Calculated properties

Within r2SCAN, GaMoTi$_2$ (Fm$\bar{3}$m, cubic) is found to have a volume of 16 Å³ per atom.
AgAl3O5 (P21/c) was studied in r2SCAN, where its net moment equals 0.0 μB per atom.
rock-salt SnSb (Fm-3m) was studied in the RPA on a second structure type (on r2SCAN's orbitals), where its relative energy of the zinc-blende form by the RPA equals 321 meV per atom and its absolute RPA energy difference from the zinc-blende form equals 321 meV per atom.
BiGeRuO7 (P1) was studied in r2SCAN+rVV10, where its largest atomic moment equals 1.34 μB, its magnetisation equals 0.00 T and its lead of parallel spins over the best other order equals -185 meV per magnetic atom.